formula & symmetry & system & theory & remark & result \\
\hline
hexagonal Ga3CoLa3Ge2 & #189 & - & DFT-PBEsol & - & volume 21.2 Å3/atom \\
orthorhombic Zr2Br5Cl & #38 & niobium replacing zirconium, 1-in-8 replacement & PBEsol+DMFT & - & maximum dynamically screened moment of a d shell in the paramagnetic state 1.951 μ_B; maximum equal-time d-shell moment 2.335 μ_B \\
rhombohedral chromium aluminum carbide (Cr2AlC) & #160 & - & DFT-r2SCAN & - & volume 10.9 Å3/atom \\
ZnBi2F12 & - & O substituting for F (site 2 of 6) in a sheet, 8.33% O & r2SCAN+D3(BJ) & - & IP 10.21 eV \\
monoclinic Mo3TaGe4Si4 & #6 & - & DFT (LDA) & - & density of states within about 0.4 eV of the Fermi energy 0.222 states/eV per atom \\
cubic Zn3Zr3N & #227 & gold replacing zinc (12-fold site), 1-in-12 replacement & DFT-r2SCAN & - & density of states within about 0.4 eV of the Fermi energy 0.611 states/eV per atom \\
(001) monoclinic SnY2Te4 surface & #12 & 20.3-Å-thick slab & rev-vdW-DF2 & - & IP 4.97 eV \\
cubic Sc4PN3 & #221 & - & PET-OMat-S (machine-learned potential) & - & volume 13.5 Å3/atom \\
(11-20) rhombohedral Zn2Cd2S3Se surface & #160 & 10.0-Å-thick slab & SevenNet-0 (machine-learned potential) & - & specific surface energy 0.34 J/m^2 \\
orthorhombic Zn7S3Te2Se2 & #44 & - & PBEsol0 & - & theoretical E_gap 2.16 eV \\
(100) tetragonal GaIn2AsSb2 surface & #119 & 11.0-Å-thick slab & DFT-r2SCAN & - & mean nearest-neighbour distance 2.655 Å; slab thickness between the outermost nuclei 9.588 Å; minimum interatomic distance 2.604 Å \\
orthorhombic TiP4 & #65 & - & DFT-HSE06 & - & formation energy from the elements -0.35 eV/atom \\
Ca2CuGe2 & C2/m & Hf substituting for Ca (11-fold site), 1 in 12 & DFT-PBEsol & - & density of states within about 0.4 eV of the Fermi energy 0.308 states/eV per atom \\
MgHf2C & R-3m & B substituting for C, 1 in 13 & DFT-r2SCAN & - & density of states within about 0.4 eV of the Fermi energy 0.411 states/eV per atom \\
(100) tetragonal NiYSiN surface & #129 & 7.2-Å-thick slab & r2SCAN+rVV10 & - & work function Φ 3.67 eV \\
orthorhombic NbLu3O7 & #63 & - & DFT-PBEsol & - & formation energy from the elements -3.36 eV/atom \\
trigonal ZrLaSbO6 & #149 & - & MACE-MPA-0 (machine-learned potential) & - & formation energy from the elements -2.85 eV/atom \\
orthorhombic Ag3PSe4 & #31 & iron replacing silver (site 2 of 2), 1-in-12 replacement & DFT-HSE06 & doubtful & theoretical largest energy gap near the Fermi level 0.509 eV \\
(010) monoclinic NiFe5 surface & #12 & 14.6-Å-thick slab & DFT-HSE06 & not the ground state & theoretical E_gap 0.00 eV \\
wolframite-type magnesium tungstate & - & sodium replacing magnesium, 1-in-4 replacement & AM05 & - & total spin moment m_s of the cell 1 μ_B; highest spin moment of any atom 0.364 μ_B \\
fluorite-type nickel disilicide & - & sodium replacing nickel, 1-in-8 replacement & DFT-r2SCAN & - & density of states within about 0.4 eV of the Fermi energy 0.253 states/eV per atom \\
Sr2PtNi3Ge4 & P-4m2 & neutral Ge vacancy (site 1 of 3), 30-atom cell, from the pure elements & DFT-PBEsol & - & E_f 2.18 eV \\
orthorhombic ZrI2Cl & #38 & sulfur replacing iodine (site 2 of 3), 1-in-16 replacement & rVV10 & - & density of states within about 0.4 eV of the Fermi energy 0.420 states/eV per atom \\
(11-20) rhombohedral MnAgSe2 surface & #160 & 5.5-Å-thick slab & DFT (LDA) & not the ground state & theoretical E_gap 0.00 eV \\